Computed values

According to PET-OMat-S (machine-learned potential), Al3PAs2 (Imm2) (+3% biaxial strain in the (001) plane) has an energy relative to the unstrained structure of 13.62 meV/atom and an average in-plane stress (σxx + σyy)/2 (tensile > 0) of 3.150 GPa.

At the MACE-MPA-0 (machine-learned potential) level, PbO (plumbous oxide) (Imm2, No. 44) (+1.6% biaxial strain in the (001) plane, other dimensions held) shows an energy relative to the unstrained structure of 2.078 meV/atom and an average in-plane stress (σxx + σyy)/2 (tensile > 0) of 0.874 GPa.

According to DFT-PBEsol, Al2 N4 Sc1 Y1 (R3m, No. 160) (-2.4% biaxial strain in the (10-10) plane) has an energy relative to the unstrained structure of 18.11 meV/atom and an average in-plane stress (σxx + σyy)/2 (tensile > 0) of -11.73 GPa.

At the SG4 level, Ag2CdGeSeTe3 (Cm) (+1% uniaxial strain along [100]) shows an energy relative to the unstrained structure of 0.319 meV/atom and a uniaxial stress (tension positive) of 0.358 GPa.